Formula & Space group & System & Functional & Remark & Result & experiment \\
\hline
Li2Sn & Cmcm & - & r2SCAN meta-GGA & - & cell volume per atom 19.1 Å^3/atom & - \\
beta-Pd$_2$As & - & - & r2SCAN meta-GGA & - & shear modulus μ 16 GPa; modulus of elasticity 45 GPa & - \\
BaSrTa2O7 & Immm & (001) surface & r²SCAN+rVV10 & - & semi-local DFT electron affinity (EA) 1.73 eV; semilocal IP 4.48 eV & - \\
Bi3 In1 O7 & No. 20 & - & a fit to the RPA's screening (on r²SCAN's bands) & - & inverse screening length μ 1.24 Å⁻¹ & - \\
macedonite (lead(II) titanate) & - & - & r2SCAN meta-GGA & - & area-weighted mean surface energy from the Wulff construction 0.828 J/m^2 & - \\
La1 Pt1 Sr1 & No. 62 & H$_{i}$ defect & r2SCAN meta-GGA & in a cell of 12 atoms & interstitial hydrogen binding energy 0.64 eV; relaxation volume Ω$_{rel}$ of an interstitial hydrogen atom 2.1 Å^3 & - \\
Te4 Ti1 Zr1 & No. 10 & - & r²SCAN+rVV10, at 300 K with vibrations & - & equilibrium volume at room temperature (r2SCAN + phonons) 29.57 Å^3/atom & - \\
O12 Sn5 Ti1 & No. 65 & - & a fit to the RPA's screening (on r²SCAN's bands) & - & inverse screening length μ 1.42 Å⁻¹ & - \\
tristrontium aluminate (Sr$_3$Al$_2$O$_6$) & No. 139 & (001) face & band alignment in G0W0 (on r²SCAN's bands) & - & IP (G0W0, most stable surface) 5.25 eV; G0W0 electron affinity 0.67 eV & - \\
elpasolite Rb$_2$NaYF$_6$ & - & (100) face, another cut & r2SCAN meta-GGA & - & surface energy σ 0.50 J/m^2 & - \\
Au2 F8 Mg1 & No. 14 & - & r²SCAN+rVV10 & - & net magnetization 0.00 μB/atom & - \\
Cu1 Dy1 Pb1 Se3 & No. 62 & - & derived from a search for surface states (r²SCAN) & 4f levels left out & surface-to-bulk band gap ratio (semilocal DFT) 62 % & - \\
Cd1 Ge2 Y2 & No. 127 & (110) face & r2SCAN meta-GGA & - & surface energy σ 1.21 J/m^2 & - \\
yttrium cyanamide (Y$_2$(CN$_2$)$_3$) & No. 167 & (01$\bar{1}$2) face & r2SCAN meta-GGA & - & r²SCAN adsorption energy E$_{ads}$ of molecularly adsorbed H$_2$ -0.15 eV & - \\
Ca3 Ga2 Zn3 & No. 63 & - & r2SCAN meta-GGA & - & crystallographic density D$_x$ 4.28 g/cm^3; signed distance to the hull of all other phases (positive above) 25 meV/atom; cohesive energy of the solid 2.46 eV/atom; electronic density of states at the Fermi level N(E$_F$) 0.50 per eV per atom & - \\
Al3 Re1 Y2 & No. 194 & (20$\bar{2}$1) face & r²SCAN+rVV10 & - & surface energy σ 1.85 J/m^2 & - \\
thortveitite-type scandium digermanate & No. 12 & (110) face & r2SCAN meta-GGA & - & semilocal IP 8.00 eV; semi-local DFT electron affinity (EA) 2.93 eV & - \\
Ge1 La1 Se3 & No. 14 & - & TASK & - & calculated TASK band gap indirectness (E$_{dir}$ − E$_g$) 0.15 eV & - \\
Al1 Cd1 Sb1 Se1 & No. 29 & - & r²SCAN+rVV10 & - & heat of formation -0.50 eV/atom & - \\
Mg2 Ti1 Zr2 & No. 139 & - & r2SCAN meta-GGA & - & heat of formation -0.01 eV/atom & - \\
BaZnSbF & P4/nmm & - & HSE06 hybrid DFT & - & calculated direct band gap 0.10 eV; calculated electronic band gap E$_g$ with SOC included 0.00 eV & - \\
Fe3 Mn1 Ti2 & No. 194 & - & r2SCAN meta-GGA & - & incompressibility 124 GPa & - \\
HgPdP2O7 & C2/c & - & HSE06 hybrid DFT & - & calculated band gap 3.42 eV & - \\
ZrSe2 & Fd-3m & - & r2SCAN meta-GGA & - & heat of formation -1.57 eV/atom & - \\
Ba2 Hf1 S4 & No. 139 & - & r²SCAN+rVV10 & - & net magnetization 0.00 μB/atom & - \\
Al2 B8 Ba4 Cl3 Na1 O18 & No. 102 & - & DD-r²SCANH with spin-orbit coupling & - & calculated band gap 7.92 eV & - \\
Ag2 Cu1 Fe1 O4 & No. 10 & (110) face & r²SCAN+U & - & E$_{vac}$ − E$_F$ 5.73 eV & - \\
Ga1 Sb1 Te1 Zn1 & No. 31 & - & r²SCAN+rVV10 & - & incompressibility 53 GPa & - \\
C6 Ta5 V1 & No. 12 & - & r2SCAN meta-GGA & - & cell volume per atom 10.9 Å^3/atom & - \\
hafnium silicon telluride (HfSiTe) & No. 129 & - & r²SCAN+D4 & - & crystallographic density D$_x$ 8.24 g/cm^3; signed distance to the hull of all other phases (positive above) -18 meV/atom; electronic density of states at the Fermi level N(E$_F$) 0.21 per eV per atom & density = 8.47 g/cm³ (calculated from lattice parameters) \\
Co14Pt & P42/mnm & (100) surface & r2SCAN meta-GGA & - & E$_{vac}$ − E$_F$ 4.60 eV & - \\
Nb1 Ta6 & No. 148 & (21$\bar{3}$1) face & r2SCAN meta-GGA & - & surface energy σ 2.53 J/m^2 & - \\